DFT results

compound	symmetry	system	theory	remark	result
tetragonal Ge$_{2}$Y$_{3}$	No. 127	(100) surface, slab thickness = 7.5 Å	HISS	-	density of states N(E) averaged over approximately E$_{F}$ ± 0.2 eV 1.073 states/eV per atom
rhombohedral AgAu$_{2}$Zn$_{4}$	No. 166	(10$\bar{1}$1) surface, slab thickness = 11.1 Å	PBEsol	-	work function 4.17 eV
RhRu$_{5}$Ta$_{6}$	-	(100) slab, approximately 12 Å in thickness, {110}-oriented in the parent tetragonal frame, iron in place of the outermost ruthenium	HSE06	doubtful	work function 4.38 eV
rhombohedral Cu$_{3}$O$_{6}$Ru	No. 148	point defect Os$_{\mathrm{Ru}}$ (site 2 of 2), 1/4 substitution	r²SCAN	-	unit cell dimension a 8.742 angstrom; c 9.200 angstrom
Hf2ZnC	-	(10-10) film, about 8 Å thick (on the ordered crystal's own axes), with In for the outermost Zn	HSE06	-	calculated bandgap energy 0.00 eV
HfTaS2Se2	P2/m	sheet, 1 layer	r²SCAN+D3(BJ)	-	cleavage energy 0.40 J/m2
tetragonal AgAu$_{2}$Mn	No. 119	(100) surface, slab thickness = 4.0 Å	HSE06	-	maximum local spin moment 4.648 μ_B
beta-As2Te3	R-3m	sheet, 1 layer	MS2	-	valence band maximum below the vacuum level 4.89 eV
rhombohedral I$_{6}$In$_{2}$Zr	No. 148	2D sheet, 3-layer slab	HISS	-	valence band maximum below the vacuum level 6.14 eV
rhombohedral CaCoLa$_{2}$O$_{6}$	No. 148	-	r²SCAN	-	density of states N(E) averaged over approximately E$_{F}$ ± 0.4 eV 0.331 states/eV per atom; spin polarisation in the vicinity of the Fermi level -98.13 %; maximum local spin moment 0.797 μ_B
Hf3ZrRu4Co16	P-43m	-	PBEsol	-	calculated bandgap energy 0.00 eV
tetragonal PdRh$_{4}$Ta$_{5}$	No. 123	(101) surface, slab thickness = 11.2 Å	PBEsol	-	work function 4.22 eV